H2O adsorbed on a full inhibitor layer of trimethoxy(phenyl)silane (bound by SiPh(OMe)3 → SiC9H13O3* + ½ H2; 1.3 per nm²) on clean (110) facet of W (supercell area of 1.48 nm²) was studied in r2SCAN+rVV10 (remark: includes a rearrangement of the surface; some of the layer's molecules broke further as it was packed), where its Δμ per cell on adsorption (positive for positive end outward) equals -0.02 e Å, its Δφ on adsorption equals 0.03 eV, its shift in the adsorption energy due to zero-point vibrations equals 0.10 eV and its ΔS<sub>ads</sub>^harm at 250 °C, 1 bar equals -149 J/(mol K).

Tetrakis(ethylmethylamido)hafnium adsorbed on amorphous SiO<sub>2</sub> with a surface F density of 4.1 nm⁻² (1.45 nm² periodic slab, gas held at 10 Pa) was studied in transition-state theory on ωB97M-V//r2SCAN+rVV10 (remark: not checked against measurements; one patch of a glass that a learned potential made; the slab has a lower form), where its log₁₀ of the equilibrium fractional surface coverage of the undissociated molecule at 250 °C, reactions excluded equals -5.7.

Within rev-vdW-DF2//r2SCAN+rVV10, the reaction TiBr4 → TiBr3* + Br* at a full inhibitor layer of (dimethylamino)trimethylsilane (bound by SiMe3(NMe2) → SiC5H14N* + ½ H2; 1.9 per nm²), less one molecule per cell, on clean (0001) facet of Ru (supercell area of 1.57 nm²) (remark: not checked against measurements; an unconfirmed saddle; the inhibitors move aside, over an unknown barrier) is found to have an apparent barrier (transition state vs. separated reactants) of -3.31 eV, an activation barrier relative to the adsorbed state of 0.49 eV and a transition-state energy difference between the inhibited and uninhibited surfaces (inhibited − uninhibited, each at its best site) of 0.42 eV.

MoOCl4 adsorbed on (111) face of TiN with a complete NH adlayer in the bulk-continuation nitrogen sites (0.93 nm² periodic slab, gas held at 10 Pa) was studied in transition-state theory on optB88-vdW//r2SCAN+rVV10 (remark: not checked against measurements; crowded by its periodic images; the adsorbed molecule is an ion), where its log₁₀ of the equilibrium fractional surface coverage of the undissociated molecule at 250 °C, reactions excluded equals 0.0.